Computed values

Task: estimate the r²SCAN result for Re_Si in β1-Ni3Si (doped with 12.5% rhenium).
Answer: N(E) within ~0.4 eV of E_F 0.631 states/eV per atom

Task: estimate the LDA result for GeC3 in #115.
Answer: average volume per atom 8.3 Å3/atom

Q: What does r²SCAN give for a Th2Pd2In(100) slab in #127 (15.6 Å thick)?
A: The theoretical band gap is 0.00 eV.

Task: estimate the SevenNet-0 (machine-learned potential) result for Ge_P (site 3 of 3) in ordered GaP0.875As0.125 in #42 (1-in-14 replacement).
Answer: substitution energy 0.87 eV